Crystal  Symmetry  Case  Method  Remark  Result
GaAs  F-43m, No. 216  in compression along [110], other stresses relaxed  r2SCAN  on a k-mesh that may miss the band edges  theoretical E_g under 0% compression 0.91 eV; theoretical E_g under 0.8% compression 0.89 eV; theoretical E_g under 2% compression 0.86 eV; theoretical E_g under 4% compression 0.76 eV; theoretical E_g under 6% compression 0.60 eV; theoretical E_g under 8% compression 0.37 eV
Si  Fd-3m, No. 227  under a constant hydrostatic pressure of 8 GPa, in tension along [111], other stresses relaxed, stress and strain counted from the hydrostatic state  HSE06 on r²SCAN geometries  on a coarse k-mesh that may miss the band edges  E_g at σ_max(r2SCAN) 0.00 eV
Ge  Fd-3m, No. 227  in tension along [211], other stresses relaxed  r2SCAN  on a k-mesh that may miss the band edges  theoretical bandgap under a tensile strain of 0% 0.31 eV; theoretical bandgap under a tensile strain of 1% 0.21 eV; theoretical bandgap under a tensile strain of 2.5% 0.00 eV; theoretical bandgap under a tensile strain of 5% 0.00 eV; theoretical bandgap under a tensile strain of 7.5% 0.00 eV; theoretical bandgap under a tensile strain of 10% 0.00 eV
the Σ5 (310)[001] symmetric tilt grain boundary in rutile SnO2  -  -  HSE06  from thin grains and few k-points, so it can be tenths of an eV off  theoretical energy gap 2.81 eV; position of the highest occupied level relative to the bulk valence band edge 0.01 eV; energy of the lowest empty state relative to the bulk conduction-band edge -0.10 eV
GaN  P63mc, No. 186  ordered Al-for-Ga substitution (1 per 2 Ga sites), wurtzite structure, neutral GaAlN2 cell of symmetry P3m1, Al fills whole (0001) planes, in tension along [0001], other stresses relaxed  r2SCAN  on a coarse k-mesh that may miss the band edges  E_g at the highest stress reached in r2SCAN (highest filled to lowest empty state, 0 if the impurity supplies carriers) 1.65 eV
Ga2O3  C2/m, No. 12  β-gallia-type structure, axes b < c < a, β = 104°, in compression along [010], other stresses relaxed  r2SCAN  on a k-mesh that may miss the band edges  theoretical E_g under 0% compression 2.96 eV; theoretical E_g under 0.8% compression 2.99 eV; theoretical E_g under 2% compression 3.02 eV; theoretical E_g under 4% compression 3.06 eV; theoretical E_g under 6% compression 3.09 eV; theoretical E_g under 8% compression 3.09 eV
InP  F-43m  in shear on (001) along [100], other stresses relaxed  HSE06 on r²SCAN geometries  on a coarse k-mesh that may miss the band edges  E_g at σ_max(r2SCAN) 0.00 eV
C  Fd-3m  in biaxial tension in (110), equal strains in the plane, free along its normal  r2SCAN  on a k-mesh that may miss the band edges  theoretical band-gap energy under 0% equibiaxial strain 4.36 eV; theoretical band-gap energy under 0.8% equibiaxial strain 4.26 eV; theoretical band-gap energy under 2% equibiaxial strain 4.12 eV; theoretical band-gap energy under 4% equibiaxial strain 3.89 eV; theoretical band-gap energy under 6% equibiaxial strain 3.63 eV; theoretical band-gap energy under 8% equibiaxial strain 3.34 eV
Si3N4  P63/m, No. 176  β-Si3N4-type structure, in shear on (11-20) along [0001], other stresses relaxed  HSE06 on r²SCAN geometries  on a coarse k-mesh that may miss the band edges  E_g at σ_max(r2SCAN) 4.45 eV
AlN  P63mc, No. 186  ordered In-for-Al substitution (1 per 8 Al sites), wurtzite structure, neutral Al7InN8 cell of symmetry P3m1, in tension along [0001], other stresses relaxed  r2SCAN  on a k-mesh that may miss the band edges  theoretical E_g at a tensile strain of 12.5% (highest filled to lowest empty state, 0 if the impurity supplies carriers) 2.43 eV; theoretical E_g at a tensile strain of 14% (highest filled to lowest empty state, 0 if the impurity supplies carriers) 2.30 eV; theoretical E_g at a tensile strain of 15% (highest filled to lowest empty state, 0 if the impurity supplies carriers) 2.23 eV
rock-salt MgO Σ3 (771)/(113)[1-10] asymmetric tilt grain boundary  -  -  r2SCAN  from thin grains and few k-points, so it can be tenths of an eV off; the two grains' band edges are offset, which narrows the gap  theoretical energy gap 3.39 eV
SiO2  P3121  α-quartz structure, in uniaxial strain normal to (10-10), lateral lattice held  r2SCAN  on a k-mesh that may miss the band edges  theoretical bandgap under a tensile strain of 24% 4.33 eV; theoretical bandgap under a tensile strain of 27% 3.84 eV; theoretical bandgap under a tensile strain of 30% 3.36 eV; theoretical bandgap under a tensile strain of 33% 2.87 eV; theoretical bandgap under a tensile strain of 36% 2.39 eV; theoretical bandgap under a tensile strain of 36.8% 2.28 eV